First-principles data

compound & space group & case & method & remark & result \\
\hline
polar orthorhombic hafnium(IV) oxide & Pca21, #29 & Ag interstitial, in the lowest form on its migration path & HSE06 & a rival form or path lies close; the supercell may bias an open shell's anisotropy; not checked against measurements & lowest principal value of the force dipole tensor at defect charge q = 0 (positive when it dilates the crystal) 17.3 eV; intermediate eigenvalue of the elastic dipole tensor in charge state 0 (positive for lattice expansion) 25.0 eV; largest eigenvalue of the defect force-dipole tensor at charge 0 (positive when the defect expands the lattice) 32.5 eV \\
4H-carborundum & - & B-vacancy pair (B(Si)–V(C)), in its lowest form at each charge & r2SCAN & not checked against measurements & lowest diagonal component of the elastic dipole tensor in its principal axes, for charge state +1 and a Fermi level at the valence band edge (positive if it swells the crystal) -13.4 eV; elastic dipole P_mid (intermediate eigenvalue, positive for outward expansion of the crystal), charge +1, EF = VBM -13.4 eV; largest principal value of the elastic dipole tensor in charge state +1 with the Fermi level at the VBM (positive for lattice expansion) 0.0 eV \\